Compound & Case & Method & Remark & Result \\
\hline
P_Si substitutional defect at the C54 TiSi2(010)/Si(001) interface & 0.67×10¹⁴/cm² & r2SCAN & a nearly equal site gives another shift; the contact is strongly strained; the reference site may not be converged; an idealized interface; this method failed its lab check & E_seg (from bulk Si) -0.93 eV; E_seg (bulk C54-TiSi2 → interface) -0.16 eV \\
Pt2Si(001) contact to Si(001) with arsenic substituted for silicon at the interface & 1.69×10¹⁴/cm² & r2SCAN & the contact is strongly strained; an idealized interface; this method failed its lab check & E_seg (from bulk Si) -0.23 eV; energy of segregation to the interface from within Pt2Si -1.57 eV; impurity energy in bulk Pt2Si relative to bulk silicon 1.34 eV \\
B-on-Al or B-on-Ga substitutional defect at the interface of Al0.5Ga0.5As on (001) GaAs & 1.56×10¹⁴/cm² & r2SCAN & - & energy of segregation to the interface from within GaAs 0.00 eV; energy of segregation to the interface from within Al0.5Ga0.5As -0.06 eV; dopant energy in bulk Al0.5Ga0.5As relative to bulk GaAs 0.05 eV; change in the band offsets of Al0.5Ga0.5As relative to GaAs 0.00 eV \\
oxygen at an interfacial interstitial position in the CoSi2(110)/Si(110) contact & 0.8×10¹⁴/cm² & r2SCAN & the contact is strongly strained; an idealized interface; this method failed its lab check & E_seg (from bulk Si) -0.08 eV; energy of segregation to the interface from within CoSi2 -1.32 eV \\
B substituting for Ge or Si at the NiSi0.5Ge0.5(10-1)/Si0.5Ge0.5(111) interface & 0.94×10¹⁴/cm² & r2SCAN & an idealized interface; this method failed its lab check & energy of segregation to the interface from within Si0.5Ge0.5 -0.62 eV; energy of segregation to the interface from within NiSi0.5Ge0.5 -0.96 eV \\
P in place of Si at the interface of NiSi2(111) on Si(111), type A & 0.49×10¹⁴ per cm² & r2SCAN & an idealized interface; this method failed its lab check & E_seg (from bulk Si) -0.50 eV; energy of segregation to the interface from within NiSi2 -0.95 eV \\
gallium substituted for germanium or silicon at the interface of Si0.5Ge0.5 grown on Si(111) & 1.95×10¹⁴/cm² & HSE06 & the alloy is an ordered stand-in & E_seg (from bulk Si) -0.31 eV; energy of segregation to the interface from within Si0.5Ge0.5 0.03 eV; impurity energy in bulk Si0.5Ge0.5 relative to bulk silicon -0.35 eV \\
SiO2/Si(110):Na_i, abrupt interface & 0.8×10¹⁴/cm² & r2SCAN & an idealized interface; this method failed its lab check & E_seg (from bulk Si) -2.82 eV \\
B-doped NiSi(101)/Si(111) interface (B on Si site) & 1.95×10¹⁴/cm² & r2SCAN & an idealized interface; this method failed its lab check & E_seg (from bulk Si) -0.69 eV; energy of segregation to the interface from within NiSi -1.05 eV; impurity energy in bulk NiSi relative to bulk silicon 0.36 eV \\
F as an interstitial at the interface of Al(001) on Si(001) & 1.69×10¹⁴ per cm² & HSE06 & another sort of site lies lower; the contact is strongly strained; a lone dopant may differ; an idealized interface; the same calculation in r2SCAN failed its lab check & E_seg (from bulk Si) -2.25 eV; E_seg (from bulk Al) -1.64 eV; partitioning energy (bulk Al minus bulk Si) -0.62 eV \\
NiSi2(001) contact to Si(001) with tellurium substituted for silicon at the interface & 1.69×10¹⁴/cm² & HSE06 & a lone dopant may differ; an idealized interface; the same calculation in r2SCAN failed its lab check & energy of segregation to the interface from within NiSi2 -1.15 eV; change in the conduction-band Schottky barrier with dopant segregation (doped − undoped) -0.24 eV \\
C in place of Si at the interface of Ti5Si3(0001) on Si(111) & 1.95×10¹⁴ per cm² & HSE06 & another sort of site lies lower; the contact is strongly strained; the reference site may not be converged; a lone dopant may differ; an idealized interface; the same calculation in r2SCAN failed its lab check & E_seg (from bulk Si) -2.69 eV; energy of segregation to the interface from within Ti5Si3 -3.63 eV; impurity energy in bulk Ti5Si3 relative to bulk silicon 0.94 eV \\
substitutional Ga on the Si site at the C49-TiSi2(131)/Si(111) interface & 1.3×10¹⁴/cm² & HSE06 & an idealized interface; the same calculation in r2SCAN failed its lab check & E_seg (from bulk Si) -1.06 eV; segregation energy E_seg referenced to C49-TiSi2 bulk (negative = favors interface) -0.16 eV; partitioning energy of the impurity between C49-TiSi2 and Si, referenced to bulk Si -0.90 eV; change in the conduction-band Schottky barrier with dopant segregation (doped − undoped) -0.03 eV \\
TiC(111)/4H-SiC(0001) contact with interfacial O_C substitution & 3.05×10¹⁴/cm² & HSE06 & a lone dopant may differ; an idealized interface; the same calculation in r2SCAN failed its lab check on Si and Ge & dopant energy at the interface minus that in bulk 4H-SiC -3.46 eV; energy of segregation to the interface from within TiC 0.68 eV; energy of transferring the impurity from bulk 4H-SiC into bulk TiC -4.14 eV; change in the conduction-band Schottky barrier with dopant segregation (doped − undoped) -0.11 eV \\
Zr substituting for Mo at the Mo(110)/4H-SiC(0001) interface & 0.61×10¹⁴/cm² & r2SCAN & the contact is strongly strained; an idealized interface; this method failed its lab check on Si and Ge & E_seg (from bulk Mo) -1.13 eV \\
Cl_i at the C49-TiSi2(010)/Si(001) interface & 1.69×10¹⁴/cm² & HSE06 & another sort of site lies lower; the contact is strongly strained; a lone dopant may differ; an idealized interface; the same calculation in r2SCAN failed its lab check & E_seg (from bulk Si) -3.17 eV; segregation energy E_seg referenced to C49-TiSi2 bulk (negative = favors interface) -6.99 eV; partitioning energy of the impurity between C49-TiSi2 and Si, referenced to bulk Si 3.81 eV \\
interfacial Sn occupying the Ga site at the Pt(311)/GaN(10-10) contact & 0.67×10¹⁴/cm² & r2SCAN & the reference site may not be converged; an idealized interface; this method failed its lab check on Si and Ge & energy of segregation to the interface from within GaN -1.50 eV \\
Ni-site Hf at the interface of NiSi0.5Ge0.5(10-1) with Si0.5Ge0.5(111) & 1.88×10¹⁴/cm² & r2SCAN & another sort of site lies lower; a lone dopant may differ; an idealized interface; this method failed its lab check & energy of segregation to the interface from within NiSi0.5Ge0.5 -1.57 eV; change in the conduction-band Schottky barrier with dopant segregation (doped − undoped) 0.13 eV \\
N-doped NiSi(100)/Si(111) interface (N on Si site) & 1.3×10¹⁴/cm² & r2SCAN & another sort of site lies lower; the contact is strongly strained; an idealized interface; this method failed its lab check & E_seg (from bulk Si) -1.95 eV; energy of segregation to the interface from within NiSi -3.33 eV; impurity energy in bulk NiSi relative to bulk silicon 1.38 eV \\
C49-TiSi2(010) contact on Si0.5Ge0.5(001) with Al at the Ge or Si site of the interface & 1.62×10¹⁴/cm² & r2SCAN & a nearly equal site gives another shift; an idealized interface; this method failed its lab check & energy of segregation to the interface from within Si0.5Ge0.5 -0.90 eV; segregation energy E_seg referenced to C49-TiSi2 bulk (negative = favors interface) -0.26 eV; difference in impurity formation energy, bulk C49-TiSi2 minus bulk Si0.5Ge0.5 -0.64 eV \\
In0.5Al0.5As/InP(001) heterojunction with an interfacial Cu interstitial & 1.43×10¹⁴/cm² & HSE06 & - & energy of segregation to the interface from within InP -0.01 eV; energy of segregation to the interface from within In0.5Al0.5As 0.03 eV; dopant energy in bulk In0.5Al0.5As relative to bulk InP -0.04 eV \\
Co in place of Mo at the interface of MoSi2(110) on Si(111) & 1.95×10¹⁴ per cm² & r2SCAN & the contact is strongly strained; an idealized interface; this method failed its lab check & energy of segregation to the interface from within MoSi2 -1.20 eV \\
N-on-As or N-on-P substitutional defect at the interface of In0.5Ga0.5P on (001) GaAs & 0.78×10¹⁴/cm² & r2SCAN & - & energy of segregation to the interface from within GaAs -0.22 eV; energy of segregation to the interface from within In0.5Ga0.5P -0.01 eV; change in the band offsets of In0.5Ga0.5P relative to GaAs 0.00 eV \\
Se_Si substitutional defect at the C54 TiSi2(010)/Si(001) interface & 0.67×10¹⁴/cm² & r2SCAN & the contact is strongly strained; an idealized interface; this method failed its lab check & E_seg (from bulk Si) -2.25 eV; E_seg (bulk C54-TiSi2 → interface) -0.71 eV \\